r2SCAN gives a (10-10)-oriented surface of Th7Ir3 (space group P63mc) (top layer Th, then 2 Th) an E_vac − EF of 2.9 eV. r2SCAN gives a (001)-oriented surface of La4NiSi3 (space group Pmm2) (top layer La, then Ni) an E_vac − EF of 2.4 eV. r2SCAN gives a (21-34)-oriented surface of Y6SbO12 (space group R-3) (top layer YO3, then Y4SbO6) an E_vac − EF of 5.4 eV. r2SCAN gives a (100)-oriented surface of Pd4Se (space group P-421c) (top layer Pd, then Pd and Pd) an E_vac − EF of 4.8 eV. r2SCAN gives a (20-1)-oriented surface of Sc5SiSe5 (space group C2/m) (top layer Sc3SiSe2, then Sc2Se3) an E_vac − EF of 3.8 eV. r2SCAN gives a (100)-oriented surface of TbRhIn5 (space group P4/mmm) (top layer TbRhIn2, then 3 In) an E_vac − EF of 4.1 eV. r2SCAN gives the (100) surface of Co13Ga3 (space group Amm2) (ending in Co3Ga over 4 Co) an E_vac − EF of 4.4 eV. r2SCAN predicts that the (211) surface of LaRu4P12 (space group Im-3) (ending in P over P, P, P and Ru2P2) has an E_vac − EF of 5.1 eV.